reaction Ru(C2H5)(Cp)* → Ru(C2H5)* + (Cp)* on Ru(10-11)
functional: RPBE//rev-vdW-DF2
remark: the barrier may be far too high, as the path may not begin at the reactant's lowest pose
activation barrier from the adsorbed reactant: 0.54 eV